First-principles data

| formula | space group | method | result |
|---|---|---|---|
| monoclinic Fe1 Mn1 O5 P1 | C2/c | r²SCAN+U | spin polarisation of the current along its most favourable direction 0.0 %; max. AM spin splitting 0.00 eV; average altermagnetic spin splitting 0.000 eV; energy gain of the most stable altermagnetic configuration over the lowest non-altermagnetic one -4.9 meV per magnetic atom |
| triclinic VI3 (vanadium triiodide) | P-1 | r²SCAN+U+rVV10 | spin polarisation of the current along its most favourable direction 0.0 %; max. AM spin splitting 0.00 eV; average altermagnetic spin splitting 0.000 eV |
| double perovskite La2NiTiO6 | - | r²SCAN+U | spin polarisation of the current along its most favourable direction 0.0 %; max. AM spin splitting 0.00 eV; average altermagnetic spin splitting 0.000 eV; energy gain of the most stable altermagnetic configuration over the lowest non-altermagnetic one -5.6 meV per magnetic atom |
| orthorhombic NaPrMn2Se4 (sodium praseodymium manganese selenide) | Imma | r2SCAN | spin polarisation of the current along its most favourable direction 0.0 %; max. AM spin splitting 0.00 eV; average altermagnetic spin splitting 0.000 eV; energy gain of the most stable altermagnetic configuration over the lowest non-altermagnetic one -2.7 meV per magnetic atom |
| ScCoGa | Pnma | r2SCAN | spin polarisation of the current along its most favourable direction 16 %; max. AM spin splitting 0.31 eV; average altermagnetic spin splitting 0.044 eV; energy gain of the most stable altermagnetic configuration over the lowest non-altermagnetic one 53.8 meV per magnetic atom |
| monoclinic CuCl2 (copper(II) chloride) | P21/c | r2SCAN | spin polarisation of the current along its most favourable direction 0.0 %; max. AM spin splitting 0.00 eV; average altermagnetic spin splitting 0.000 eV; energy gain of the most stable altermagnetic configuration over the lowest non-altermagnetic one -24.3 meV per magnetic atom |
| triclinic VBr3 (vanadium(III) bromide) | P-1 | r²SCAN+U | spin polarisation of the current along its most favourable direction 0.0 %; max. AM spin splitting 0.00 eV; average altermagnetic spin splitting 0.000 eV |
| monoclinic Li2FeF5 (lithium iron fluoride) | C2/c | r²SCAN+U | spin polarisation of the current along its most favourable direction 0.0 %; max. AM spin splitting 0.00 eV; average altermagnetic spin splitting 0.000 eV; energy gain of the most stable altermagnetic configuration over the lowest non-altermagnetic one -0.3 meV per magnetic atom |